DFT-r2SCAN run on monoclinic Nb₇P₄ (C2/m, no. 12), r2SCAN-optimized geometry with lattice parameters b < c < a finished: product of bulk resistivity and electron mean free path ρ0λ (constant λ, conductivity averaged over directions) = 21.3 ×10⁻¹⁶ Ω m²
HSE06 on r²SCAN geometries run on amorphous In-Ga oxide (In:Ga = 1:1), In atom (bonded to 5 O at 2.07 to 2.31 Å), defect-free, quenched sample 3 (remark: such values missed their lab check, which had only other elements; a learned potential made the glass; the sign means little, as η is near 1) finished: C_Q(¹¹⁵In) = 335 MHz
HSE06 on r²SCAN geometries run on amorphous 10:1:1 indium-gallium-zinc oxide, O atom (bonded to 3 In and 1 Zn; 3.43 Å from the defect) at an O vacancy (charge +2; the missing O was bonded to 2 In and 1 Ga; nearest metals In at 2.0 Å, In at 2.2 Å, Ga at 2.3 Å, In at 3.6 Å and Zn at 3.8 Å) (remark: such values missed their lab check; a learned potential made the glass; includes a lasting rearrangement of the glass) finished: ¹⁷O quadrupole coupling C_Q (eQV_zz/h) = 4.72 MHz
RPBE//rev-vdW-DF2 run on Ru(0001): cyclo[C(C)CHCHCHCH]* → cyclo[C(C)CCHCHCH]* + H* finished: activation energy (Ea) relative to the adsorbed reactant state = 0.91 eV
PBEsol ΔSCF on r²SCAN+rVV10 geometries run on HfO₂(1̄11) (monoclinic, hydroxylated, 2.3 terminal OH nm⁻² + 2.3 bridging OH nm⁻²), surface O atom (bonded to 3 Hf, and to Hf of the adsorbate; 1.2 Å below the adsorbate-free surface's top heavy atom) beside the adsorbed product of the step O-H* + Hf(OtBu)4 → O-Hf(OtBu)3* + tBuOH, at a coverage of 0.76/nm² (remark: its lab check passed, but had no case like this; the product may have lower forms) finished: O 1s binding energy (referenced to the vacuum level of the adsorbate-free surface, calibrated to one measured line) = 535.39 eV, O 1s chemical shift referenced to the substrate's own O 1s line = 0.04 eV
optB88-vdW//rev-vdW-DF2 run on HCN on (010)-oriented NiSi with a mixed Ni/Si terminating layer (crystal axes chosen so that b < a < c) (remark: the same calculation in rev-vdW-DF2 missed its lab check on binding energies) finished: ΔG_ads (harmonic approximation, 200 °C, 10 Pa) = -0.50 eV, ΔG_ads (harmonic approximation, 300 °C, 10 Pa) = -0.25 eV, ΔG_ads (harmonic approximation, 400 °C, 10 Pa) = 0.00 eV
r²SCAN+rVV10 run on tricarbonyl(1,3-cyclohexadiene)ruthenium adsorbed on TiN(111), with a full layer of NH in the places of the next N, molecularly adsorbed at 1.08 per nm² (remark: not checked against measurements; an idealized termination) finished: adsorption energy, defined as E(adsorbate/surface) − E(surface) − E(free adsorbate) = -0.67 eV
HSE06 on r²SCAN geometries run on amorphous InGaZnO4 (cooled at 3 K/ps), Zn atom (bonded to 5 O; 3.26 Å from the defect) at interstitial H (charge -1; as a hydroxyl; nearest metals In at 2.5 Å, In at 2.5 Å, In at 2.7 Å, Zn at 2.8 Å and Zn at 2.8 Å) (remark: such values missed their lab check; a learned potential made the glass; it may ionize in a larger cell; metals trap two of the electrons, and in HSE06 such forms are almost never as stable as charge +1; includes a lasting rearrangement of the glass) finished: nuclear quadrupole coupling constant C_Q of ⁶⁷Zn = -11.4 MHz
r²SCAN-D4//ωB97X-D3(BJ) run on gas-phase dissociation MoO2(NEtMe) → MoO(NEtMe) + O (remark: not checked against measurements) finished: bond dissociation energy (BDE) at 0 K = 6.80 eV
DFT-r2SCAN run on Σ3 [11̄0] asymmetric tilt CSL boundary joining the (110) and (114) planes in diamond-cubic carbon (remark: not checked against measurements; may depend on the cell's size) finished: GBE (grain boundary energy) = 2.578 J/m^2, excess volume per unit area = 0.18 angstrom
DFT-r2SCAN run on a-In₂O₃, In atom (bonded to 6 O; 3.14 Å from the defect) at an O vacancy (charge +2; the missing O was bonded to 4 In; nearest metals In at 2.3 Å, In at 2.5 Å, In at 2.5 Å, In at 2.6 Å and In at 3.1 Å) (remark: not checked against measurements; a learned potential made the glass; without the cell's charged background, about 0.2 eV higher per unit of positive charge; with the core hole its sign may differ) finished: In 1s binding energy shift in the initial-state approximation, relative to the In mean in the pristine film = 0.36 eV, In 1s binding energy shift without final-state effects, relative to the same atom in the absence of the defect = 0.04 eV
HSE06 (partly with r²SCAN force constants) + T-matrix and Boltzmann transport run on β-gallium oxide (C2/m, no. 12), Au-for-Ga substitution (AuGa), octahedral Ga site, +2 charge state, free-carrier scattering neglected, defect concentration 1×10²⁰ cm⁻³, directionally averaged (remark: the same calculation in r2SCAN missed its lab check on dopants that give free carriers; the defect's scattering is probably a little low) finished: lattice thermal conductivity (LTC) at T = 200 K = 21.5 W/mK, lattice thermal conductivity (LTC) at T = 400 K = 10.5 W/mK, lattice thermal conductivity (LTC) at T = 600 K = 7.04 W/mK
HSE06-D3(BJ)//r²SCAN+rVV10 run on a-SiO₂ (4.1 OH/nm²), reaction O-[C8H11O2Si]* + Hf(NMe2)4 → O-Hf(NMe2)3* + [C8H11O2Si]NMe2 (Hf(NMe2)4 = tetrakis(dimethylamido)hafnium) at a full inhibitor layer of trimethoxy(phenyl)silane (bound by SiPh(OMe)3 + H* → SiC8H11O2* + CH4O; 2.1 per nm²), supercell area of 1.45 nm² (remark: not checked against measurements; one patch of a glass that a learned potential made; the slab has a lower form) finished: saddle-point energy relative to the isolated reactants = 0.92 eV, ETS − EIS, with the adsorbed state as initial state (IS) = 1.82 eV, ΔE, separated reactants → adsorbed products = 0.06 eV, reaction energy from the separated reactants to the separated products = -0.37 eV
PBEsol on r²SCAN geometries run on orthorhombic Hf₀.₅Zr₀.₅O₂ MIM structure (W(001) electrodes, O excess of 6.0 atoms/nm²), F on O's site (1.9 Å into the orthorhombic Hf0.5Zr0.5O2 from the electrode's outer plane that the polarization points away from; nearest its centre are F at 0.0 Å, Hf at 2.2 Å and W at 2.3 Å) in a stack (remark: atoms' shifts narrowly missed their lab check; one small model of the interface; the stack has a lower, rebuilt form) finished: defect-induced O 1s BE shift in the initial-state approximation (one atom, 2.9 Å from the defect center) = 0.15 eV, defect-induced W 4f BE shift in the initial-state approximation (one atom, 3.1 Å from the defect center) = -0.23 eV, defect-induced O 1s BE shift in the initial-state approximation (one atom, 3.1 Å from the defect center) = 0.12 eV, defect-induced W 4f BE shift in the initial-state approximation (one atom, 3.4 Å from the defect center) = 0.06 eV, defect-induced O 1s BE shift in the initial-state approximation (one atom, 3.5 Å from the defect center) = 0.03 eV, defect-induced W 4f BE shift in the initial-state approximation (one atom, 3.7 Å from the defect center) = 0.00 eV
ωB97M-V//ωB97X-D3(BJ) run on gaseous TaF5(C2H4), name: (ethylene)pentafluorotantalum finished: C 2p contribution to the hole orbital after ionisation without geometry relaxation = 80 %, F 2p contribution to the hole orbital after ionisation without geometry relaxation = 14 %, fraction of the orbital vacated by vertical ionization not spanned by the occupied free-atom shells = 4 %, RMS radius of the vertically ionized orbital = 1.6 angstrom
B3LYP-D4/C-PCM run on the first intermediate in the aqueous cleavage of the Si-N bond of SiF3-NHSiH3 (a cluster model of silicon nitride) by water (helped by H3PO4), 3 further explicit waters, etchant at 1 mol/L, associative path; at this point: adduct finished: distance between the central Si and the leaving N = 1.728 angstrom, Si-O bond length (entering group) = 1.701 angstrom, angle between the newly bound group and the leaving group at the reaction center = 120 degrees
r²SCAN-D4//ωB97X-D3(BJ) run on gas-phase NH₃⁺ formation via e⁻ + W(CO)₄(NH₃) → W(CO)₄ + NH₃⁺ + 2e⁻ (remark: not checked against measurements) finished: thermochemical onset at 0 K = 11.49 eV
rev-vdW-DF2 run on surface reaction AlCl₃F* → AlCl₂F* + Cl* on the Al-terminated γ-TiAl(110) surface (remark: this method missed its lab check) finished: activation energy (Ea) relative to the adsorbed reactant state = 0.01 eV
PBE0-D3(BJ) on r²SCAN+rVV10 geometries run on non-crystalline SiO₂ with 1 mol of OH per 6 mol of Si (simulation cell Si₃₆O₇₅H₆), reaction Si-O + HCl → Si-Cl + H-O of one molecule with one Si-O bond, one representative site, d(Si–O) = 1.6 Å, ∠Si–O–Si = 150°, attacked Si bound to 4 O, leaving O to 2 Si (remark: not checked against measurements; the glass is a bond-switching model) finished: energy of the pre-reaction complex relative to the gas-phase molecule and the bare glass = -0.43 eV
harmonic transition-state theory on r²SCAN+rVV10//rev-vdW-DF2 run on ligand-dissociation step Rh(cyclo[CCHCHCHCH])(C₂H₄)₂* ⟶ Rh(C₂H₄)₂* + cyclo[CCHCHCHCH]* at the Rh(211) surface (remark: the same calculation in rev-vdW-DF2 missed its lab check on barriers; a pose with a barely broken bond is lower; no saddle, and the path may rise further; the slab's lower magnetic state isn't used) finished: log10 of the backward rate constant in site⁻¹ s⁻¹ at 300 °C and unit coverages = 3.3
DFT-r2SCAN run on an O vacancy near the interface of amorphous Al2O3 on amorphous In3GaZn2O8, 1.2 Å into the amorphous Al2O3 from interface 1, at a site bonded to 3 Al (remark: one site in one model; shallow levels aren't counted; a lower structure may be missing) finished: most stable charge state over the full EF range of the a-In₃GaZn₂O₈ bandgap = 2 e
r²SCAN+rVV10 run on Si₀.₅Ge₀.₅(100)-(2×1), with one H on each dimer atom, etch step (*Si)2(*SiH)GeH + Cl2(g) → (*Si)2GeHCl + *SiHCl (Cl2 breaking the Ge-Si dimer bond), initial bond lengths at one Ge site: Ge–H 1.54 Å, Ge–Si 2.40, 2.41, 2.44 Å, cell area 1.22 nm² (remark: one random arrangement of the alloy) finished: length of the Ge–Cl bond formed in the reaction, in the product geometry = 2.18 angstrom, length of the Si–Cl bond formed in the reaction, in the product geometry = 2.06 angstrom
ωB97X-D3(BJ) run on gaseous ZnMe2(NH3)⁺, doublet, cation of: amminedimethylzinc finished: shortest central atom–ligand distance d(Zn–C) = 1.954 angstrom, maximum centre-to-ligand Zn–C distance = 2.232 angstrom, distance between the zinc and nitrogen atoms = 2.044 angstrom, C-Zn-C bond angle = 104 degrees, smallest angle between Zn–C and Zn–N bonds at the same Zn atom = 106 degrees, largest angle subtended at Zn by C and N = 150 degrees
DFT-PBEsol run on Mo segregant at the Σ11 (113)[11̄0] STGB in fcc Cu, 0.85 nm² per solute atom (remark: only its sign in r2SCAN was checked against measurements) finished: Rice-Wang change in work of separation per solute atom, solute left in its as-cleaved position (negative if embrittling) = 1.16 eV
DFT-r2SCAN run on Si3Ge (P-4m2) with As on 0.694% of the Si sites (2.5×10²⁰ cm⁻³), ordered alloy, periodic array of neutral dopants, site beside 2 Si and 2 Ge, at the undoped r2SCAN lattice, site symmetry mm2, no spin-orbit coupling (remark: not checked against measurements) finished: theoretical EC − EV of the undoped host = 0.553 eV
r²SCAN+rVV10 run on trisilylamine adsorbed on bare C54-TiSi2(001), coverage 0.64 per nm², intact (remark: the thin slab distorts; the surface is metastable, as it has a lower form; at best metastable, as a reacted form is lower in r2SCAN+rVV10; a bond of the surface opens) finished: Q_Bader(adsorbate), net = -0.75 e, Φ(with adsorbate) − Φ(without adsorbate) = 0.07 eV
LC-ωPBE-D3(BJ)/SMD//B3LYP-D4 run on aqueous cleavage of the Si-O bond of SiF3-OB(OH)3⁻ (a cluster model of borosilicate glass) by water (helped by H3PO4), 3 extra explicit H2O, [etchant] = 1 M, associative pathway (remark: this method missed its lab check) finished: relative Gibbs energy of the pre-reactive complex (25 °C, separated reactants as zero) = -1.2 kJ mol⁻¹, ΔG‡(TS1) vs. separated reactants (Si–O formation, 25 °C) = 23.8 kJ mol⁻¹, G(first intermediate, adduct) − G(separated reactants) at 25 °C = 8.7 kJ mol⁻¹, G(TS2) − G(separated reactants) for H transfer at 25 °C = 20.0 kJ mol⁻¹, Gibbs free energy change from the separated reactants to the second intermediate, an adduct, at 25 °C = -3.1 kJ mol⁻¹, G(TS3, H transfer) − G(isolated reactants) at 25 °C = 5.6 kJ mol⁻¹
transition-state theory on HSE06-D3(BJ)//r²SCAN+rVV10 run on amorphous Si₃N₄ surface with 4.3 NH₂ nm⁻² and 4.3 NH nm⁻², bis(ethylcyclopentadienyl)ruthenium adsorbed on a full inhibitor layer of hexafluoroacetylacetone (enol) (bound by Hhfac + NH2* → C5HO2F6* + NH3; 1.7 per nm²), less one molecule per cell,, 1.16 nm² surface unit cell, gas-phase pressure of 10 Pa (remark: not checked against measurements; one patch of a glass that a learned potential made; the slab has a lower form; with estimated vibrations) finished: log10 θ_mol,eq (fractional, non-reactive) at 250 °C = -3.0
PBEsol on HSE06 geometries run on rutile TiO2 (P42/mnm), F on O's site, charge 0, spin 1/2, about Cs symmetry, nucleus: Ti with 6 O at 1.91 to 2.03 Å, 3.54 Å from the atom with the most spin (remark: not checked against measurements) finished: CQ(⁴⁷Ti) = -13.8 MHz
r²SCAN-D4//ωB97X-D3(BJ) run on gas-phase EI fragmentation pathway CoH(CO) + e⁻ → [CoH]⁺ + CO + 2e⁻ (remark: not checked against measurements) finished: thermochemical onset at 0 K = 10.14 eV
r²SCAN ΔSCF run on 4H-silicon carbide, C-Mg pair (Cᵢ–Mg_Si), 4H polytype, charge 0, on the Si site with 4 C at 1.88 to 1.89 Å and the C site with 4 Si at 1.88 to 1.90 Å, atom: Mg with 5 C at 2.03 to 2.26 Å, part of the defect (remark: such values missed their lab check, which had only other elements; the frozen core may make Mg's shifts 10 to 20% too large) finished: Mg 2p core-level shift with respect to Mg_Si in the -2 charge state = 1.39 eV, initial-state component of the Mg 2p XPS chemical shift, referenced to magnesium substituting for silicon in the -2 charge state = 1.38 eV, Mg 2p XPS shift due to final-state effects (referenced to magnesium substituting for silicon in the -2 charge state) = 0.01 eV
PBE0-D3(BJ) run on gaseous Ru(CO)4(py), py: pyridine finished: permanent dipole moment = 6.92 D, energy of the highest-lying occupied molecular orbital = -6.05 eV, theoretical HOMO–LUMO gap = 3.96 eV, zero-point vibrational energy = 326.6 kJ mol⁻¹, standard absolute molar entropy, 298 K = 529 J/(mol K), harmonic wavenumber of the strongest infrared band = 2051 cm^-1